DFT results

Q: What does HSE06 give for a neutral Ca vacancy in CaIrNi (C2/m) (36-atom cell)?
A: The density of states within about 0.4 eV of the Fermi energy is 0.455 states/eV per atom.

Task: estimate the HISS result for the Sn_In defect (4-fold site) in MgMnIn4S8 (R3m) (1 in 8) (remark: not the ground state).
Answer: density of states within about 0.4 eV of the Fermi energy 0.051 states/eV per atom, spin polarization near EF -19.31 %, total spin moment ms of the cell 9.528 μ_B and maximum atom-resolved spin moment 4.614 μ_B

Q: What does PBEsol give for the V_O[0] defect (next to 1 Nb and 1 Ti) in Ba3NbTi2O9 (P-3m1) (30-atom cell)?
A: The density of states within about 0.4 eV of the Fermi energy is 0.307 states/eV per atom.

Task: estimate the PBEsol result for a neutral N vacancy (site 3 of 3) in B6N3P2As (P3m1) (48-atom cell).
Answer: density of states within about 0.4 eV of the Fermi energy 0.091 states/eV per atom

Task: estimate the HSE06 result for the Ag_La[0] defect (14-fold site) in La5Ag2In (I4/mcm) (32-atom cell).
Answer: density of states within about 0.4 eV of the Fermi energy 0.945 states/eV per atom

Task: estimate the PBEsol result for the Bi_Sn defect in Au4In2SnSb (I4/mmm) (1 in 4).
Answer: density of states within about 0.4 eV of the Fermi energy 0.414 states/eV per atom

Task: estimate the r2SCAN+SOC result for the W_Ge[0] defect in W3MoGe2Si6 (C2/m) (36-atom cell).
Answer: density of states within about 0.4 eV of the Fermi energy 0.229 states/eV per atom

Task: estimate the PBEsol result for Sc2CS (R-3m).
Answer: density of states within about 0.4 eV of the Fermi energy 0.096 states/eV per atom

Q: What does HSE06 give for the V_In[0] defect in Y5InAl2 (Fmmm) (32-atom cell)?
A: The density of states within about 0.4 eV of the Fermi energy is 0.719 states/eV per atom.

Q: What does r2SCAN give for the V_Ga[0] defect in TiAu2Ga (P4/mmm) (32-atom cell)?
A: The density of states within about 0.4 eV of the Fermi energy is 0.516 states/eV per atom, the spin polarization near EF is 18.28 %, the total spin moment ms of the cell is 8.617 μ_B and the maximum atom-resolved spin moment is 0.830 μ_B.

Task: estimate the r2SCAN result for the H_i[0] defect in RuCu4Al5 (Cm) (30-atom cell).
Answer: density of states within about 0.4 eV of the Fermi energy 0.287 states/eV per atom

Task: estimate the PBEsol result for the V_Mo[0] defect in Nb2MoCN2 (P3m1) (24-atom cell).
Answer: density of states within about 0.4 eV of the Fermi energy 0.388 states/eV per atom

Task: estimate the optB86b-vdW result for Y2InN (R-3m).
Answer: density of states within about 0.4 eV of the Fermi energy 0.559 states/eV per atom

Task: estimate the r2SCAN result for a neutral Si vacancy (site 2 of 4) in Co3Ni3Si4 (Pmm2) (30-atom cell).
Answer: density of states within about 0.4 eV of the Fermi energy 0.620 states/eV per atom, spin polarization near EF -30.09 %, total spin moment ms of the cell 10.4 μ_B and maximum atom-resolved spin moment 1.383 μ_B

Task: estimate the HSEsol result for V2Co2Au (P4/mbm).
Answer: density of states within about 0.4 eV of the Fermi energy 0.591 states/eV per atom

Q: What does LDA give for Sn substituting for Te in PtTe2 (P-3m1) (5.56% Sn)?
A: The density of states within about 0.4 eV of the Fermi energy is 0.388 states/eV per atom.

Task: estimate the r2SCAN+SOC result for Zr substituting for Hf (7-fold site) in Hf5AgSn3 (P63/mcm) (1 in 20).
Answer: density of states within about 0.4 eV of the Fermi energy 0.650 states/eV per atom

Q: What does r2SCAN+SOC give for the Li_Ag defect (next to 10 Ag and 2 Pt) in PtAg8 (I4/mmm) (1 in 24)?
A: The density of states within about 0.4 eV of the Fermi energy is 0.230 states/eV per atom.

Q: What does r2SCAN+rVV10 give for the Pt_Ir defect in TiIrCoAl (F-43m) (1 in 8)?
A: The density of states within about 0.4 eV of the Fermi energy is 0.304 states/eV per atom, the spin polarization near EF is 96.96 %, the total spin moment ms of the cell is 9 μ_B and the maximum atom-resolved spin moment is 1.354 μ_B.

Task: estimate the HISS result for the Au_Ir defect in Hf5Ir3 (P6_3/mcm) (16.7% Au).
Answer: density of states within about 0.4 eV of the Fermi energy 0.582 states/eV per atom

Task: estimate the r2SCAN result for the Y_Sr defect in BaSrTiNbO6 (F-43m) (1 in 4) (remark: doubtful: the k-mesh, or the interpolation on it, may be too coarse).
Answer: density of states within about 0.4 eV of the Fermi energy 0.243 states/eV per atom

Task: estimate the PBEsol result for a neutral W vacancy (site 3 of 3) in TaW7 (P-4m2) (32-atom cell).
Answer: density of states within about 0.4 eV of the Fermi energy 0.598 states/eV per atom

Q: What does r2SCAN give for the V_Cu[0] defect (next to 8 Au, 2 Cu and 2 Ni) in NiAu4Cu3 (Pmmm) (32-atom cell)?
A: The density of states within about 0.4 eV of the Fermi energy is 0.484 states/eV per atom.

Task: estimate the PBEsol result for the B_i[0] defect in Hf5TiC6 (P-3m1) (36-atom cell).
Answer: density of states within about 0.4 eV of the Fermi energy 0.203 states/eV per atom